B substituting for Ge or Si at the Si0.75Ge0.25/Si(110) heterointerface (1.19×10¹⁴ per cm²) was studied in DFT (r2SCAN) (remark: the alloy is an ordered stand-in), where its energy of segregation from the silicon interior to the interface equals -0.12 eV, its ΔE_seg (Si0.75Ge0.25 bulk → interface) equals 0.03 eV and its impurity energy in bulk Si0.75Ge0.25 relative to bulk silicon equals -0.15 eV.
Within r2SCAN+rVV10 with HSE06 band edges, the SnS/In2Se3-tet vdW heterojunction (remark: this method failed a lab check: barrier for holes) is found to have a valence band offset Ev(In2Se3-tet) − Ev(SnS) of -0.383 eV.
P21/m MoTe2(001) on P63/mmc Zr(10-10) was studied in r2SCAN+rVV10, where its work of separation per unit area equals 1.86 J/m², its smallest cross-interface atomic separation equals 2.82 angstrom and its contact potential equals 0.82 eV.
a Tm(0001)/Pd3P2S8(0001) stack was studied in r2SCAN+rVV10, where its smallest cross-interface atomic separation equals 2.59 angstrom and its interfacial dipole equals -1.62 eV.